First-principles data

Within HSE06, Fe_Hf in hafnon (hafnium silicate) (net spin 7 μB at charge +1 and 6 μB at charge 0, in a metastable form at charge +1) (remark: the spin is unsure) is found to have a (+/0) charge transition level above the VBM of 0.22 eV and a (+/0) charge transition level below the CBM of 7.02 eV.